- unsupported 5-cation-layer ZrO2 (101) slab cleaved from the tetragonal P42/nmc phase, indices for (a, b, c) = (3.6, 3.6, 5.2) Å, substitutional NH on O sites, 2 per 45 Å² on each side: LDA on r²SCAN+rVV10 geometries (remark: not checked against measurements) surface energy (mean of both faces, relative to the crystal and free NH3 and H2O at 0 K) 2.10 J/m², energy relative to the bulk monoclinic (P21/c) phase and free NH3 and H2O at 0 K 649.5 meV per cation, energy of the crystal that it was cut from relative to the bulk monoclinic (P21/c) phase 54.7 meV per cation, energy change from the bare film (per O replaced by NH, taking up NH3 and giving off H2O, negative if favorable) 0.972 eV
- a free-standing (100) film of 5 cation layers cut from tetragonal (P42/nmc) HfO2, indexed on a 3.6 × 3.6 × 5.2 Å cell, bare: LDA on r²SCAN+rVV10 geometries (remark: not checked against measurements) surface energy (mean of both faces) 1.84 J/m², energy relative to the bulk monoclinic (P21/c) phase 958.6 meV per cation, energy of the crystal that it was cut from relative to the bulk monoclinic (P21/c) phase 114.6 meV per cation, magnitude of the difference between its faces' vacuum levels 0.00 eV
- a free-standing (110) film of 8 cation layers cut from polar orthorhombic (Pca21) Hf0.5Zr0.5O2, polar axis c, Hf and Zr in alternate planes, with 2 H2O taken up on each face per 37 Å² cell: r²SCAN on r²SCAN+rVV10 geometries (remark: the same calculation in r2SCAN+rVV10 missed its lab check) surface energy (mean of both faces, relative to the crystal and free H2O at 0 K) 0.08 J/m², energy change from the bare film (per H2O taken up, negative if favorable) -1.885 eV
- unsupported slab model of β-Ga2O3(-201) built from 8 cation layers of the C2/m crystal, indexed with a = 12.2 Å, b = 3.0 Å, c = 5.8 Å, no adsorbates: r²SCAN+rVV10 (remark: not checked against measurements) surface energy (mean of both faces) 1.30 J/m², energy relative to the bulk β (C2/m) phase 226.8 meV per cation, magnitude of the difference between its faces' vacuum levels 0.00 eV